We ran r2SCAN on the antipolar Pbca phase of ZrO₂ with Bi substituted on 18.8% of the cation sites and 4.69% of the O sites vacant for charge compensation (fully relaxed, single Zr₂₆Bi₆O₆₁ SQS) (remark: not checked against measurements; a more distorted form of the stress-free polar phase is lower) and found that its ΔE vs. Pca2_1 is 5.9 meV per formula unit.
We ran RPBE on rescaled r2SCAN geometries on interstitial H paired with interstitial O in copper (Cu) in #225 (108-site cell, pair separation 2.64 Å, 2 common host neighbours, H with 6 and O with 6 Cu neighbours) (remark: not checked against measurements) and found that its Eb (positive if bound) is 0.038 eV.
We ran r2SCAN+rVV10 on the 16-cation-layer free-standing (112̄0) slab of hexagonal wurtzite AlN (P63mc) (clean slab) (remark: not checked against measurements) and found that its ratio of mid-film to bulk polar displacement along the bulk polar direction is 100 %, its magnitude of the in-plane cation–anion polar displacement at the film center is 0.588 Å and its mid-film cation–anion polar displacement (out-of-plane magnitude) is 0.000 Å.
When an ordered monolayer of the thiol C11H24OS (R-SH → RS* + ½ H2, R = 11-hydroxyundecyl) on bare (0001)-oriented cobalt surface is calculated with r2SCAN+rVV10 on rev-vdW-DF2 geometries (remark: this kind of calculation missed its lab check), the most stable coverage by energy per molecule (among 3.81, 4.76 and 5.44) is 5.44 molecules/nm².
We ran HSE06 on a C dangling bond (backed by three Si) near the interface of nitrided SiO2 on the polar faces of 4H-SiC (1.0 Å into the 4H-SiC from interface 2, the C face, (000-1), of 4H-SiC against nitrided SiO2) (remark: one site in one model; one charge is only metastable; this method failed its lab check) and found that its E_vert(+1 → 0) − EV in 4H-SiC is 0.27 eV, its Franck-Condon shift in the final state of the +1 → 0 charge transition is 0.48 eV and its mass-weighted structural difference between the equilibrium geometries in charge states +1 and 0 is 1.8 amu^½ Å.
When the Pt_{C} defect in 4H-silicon carbide (at the 2a Wyckoff position with 4 Si nearest neighbours, average distance 1.89 Å) is calculated with r2SCAN, the net atomic charge of Pt from Bader analysis, defect charge state +2 is -1.71 e, the net atomic charge of Pt from Bader analysis, defect charge state +1 is -1.91 e and the net atomic charge of Pt from Bader analysis, defect charge state 0 is -1.89 e.
We ran PBE0-D3(BJ) on r2SCAN+rVV10 geometries on one Kr atom in vitreous SiO₂ (remark: not checked against measurements; a learned potential made the glass) and found that its median over 5 cells of the minimum solution energy (relative to the free gas, negative if bound) is -0.31 eV.
When the S_{Si}-Sn_{Si} associate in silicon (Si) (charge +2, atom: Sn with 3 Si at 2.53 Å and 1 S at 2.69 Å, part of the defect) is calculated with PBEsol ΔSCF on r2SCAN geometries (remark: such values missed their lab check, which had only other elements; one k-point can split like atoms by about 0.3 eV; less sure, as charge may have moved towards the hole), the Sn 3d core-level shift with respect to Sn_Si in the 0 charge state is 1.22 eV.